Crystal  Symmetry  Functional  Result
Hf6MoSb2  P-62m  r2SCAN  states at the Fermi level 0.55 per eV per atom
Pd5InAs  P4/mmm  r2SCAN  states at the Fermi level per eV per atom of its element (Pd 4d) 0.11; states at the Fermi level per eV per atom of its element (In 5s) 0.041; states at the Fermi level per eV per atom of its element (In 5p) 0.14; states at the Fermi level per eV per atom of its element (As 4s) 0.028; states at the Fermi level per eV per atom of its element (As 4p) 0.21
YRhAgIn  F-43m  r2SCAN  states at the Fermi level per eV per atom of its element (Y 4d) 0.63; states at the Fermi level per eV per atom of its element (Rh 4d) 0.68; states at the Fermi level per eV per atom of its element (Ag 4d) 0.074; states at the Fermi level per eV per atom of its element (In 5s) 0.051; states at the Fermi level per eV per atom of its element (In 5p) 0.58
Hf4ZnAl  C2/m  r2SCAN  states at the Fermi level per eV per atom of its element (Hf 5d) 0.62; states at the Fermi level per eV per atom of its element (Zn 3d) 0.012; states at the Fermi level per eV per atom of its element (Al 3p) 0.26